bulk solid phase of MgCl2 (space group R-3m), etch reaction MgCl2(s) + 2 pyridine(g) → MgCl2(py)2(g) (py = pyridine); rev-vdW-DF2//r²SCAN+rVV10 (remark: only r2SCAN+rVV10 has a lab check's verdict); ΔE_rxn per atom removed (overall reaction): -0.10 eV
gas-phase CF2Cl2 fragmenting into CFCl2 and atomic fluorine; ωB97M-V//ωB97X-D3(BJ) (remark: not checked against measurements); BDE(0 K): 4.94 eV
clean Mo(110) surface, reaction Ru(EtCp)2 → C14H17Ru* + H* (by C-H scission; Ru(EtCp)2 = bis(ethylcyclopentadienyl)ruthenium), 1.12 nm² cell; r²SCAN+rVV10 (remark: crowded by its periodic images); Bader charge of the reacting Mo atom at the transition state: 0.23 e; Bader charge of the reacting C atom at the transition state: -0.36 e; Bader charge of the reacting H atom at the transition state: -0.14 e
diamond-cubic Ge (space group Fd-3m), Te migration by the vacancy mechanism, path: the lowest for long-range travel, on Ge's site, paired with a vacancy of Ge, charge -2; hybrid DFT (HSE06); migration energy ΔE_m: 1.32 eV
gaseous CH3CH2OSi(OCH2CH3)CH2CH2CH2NH2; ωB97M-V//ωB97X-D3(BJ) (remark: not checked against measurements); IP_ad (cation rearranges during geometry optimization): 3.59 eV
amorphous hydrogenated silicon-rich nitride (SiN:H) with 13 atomic percent hydrogen (simulation cell Si52N56H16), reaction Si-Si + HF → Si-F + H-Si of one molecule with one Si-Si bond, at one 2.34 Å bond picked as typical, with the attacked Si bonded to 3 N and 1 Si, and the leaving Si to 3 N and 1 Si at angles of 94°, 101° and 129° to the bond; rev-vdW-DF2 on r²SCAN+rVV10 geometries (remark: not checked against measurements; the glass is a bond-switching model); energy of the pre-reaction complex relative to the gas-phase molecule and the bare glass: -0.26 eV
indium gallium oxide (amorphous, 1 In per 1 Ga), O atom (bonded to 4 In; 2.69 Å from the defect) at an O vacancy holding two H (charge 0; as two H on metals; the missing O was bonded to 2 In and 1 Ga; nearest metals Ga at 1.9 Å, In at 2.1 Å, In at 2.2 Å, Ga at 3.6 Å and In at 3.7 Å); DFT (r2SCAN) (remark: not checked against measurements; a learned potential made the glass; with the core hole its sign may differ); initial-state O 1s core-level shift (CLS) from the mean O binding energy in the defect-free film: 0.28 eV; initial-state O 1s core-level shift (CLS) from the same atom's binding energy in the pristine structure: 0.14 eV
gaseous CF3OH, name: trifluoromethanol; ωB97M-V//ωB97X-D3(BJ); O 2p contribution to the orbital from which the electron is removed in vertical ionisation: 76 %; F 2p contribution to the orbital from which the electron is removed in vertical ionisation: 23 %; root-mean-square radius of the orbital emptied on vertical ionisation: 1.2 Å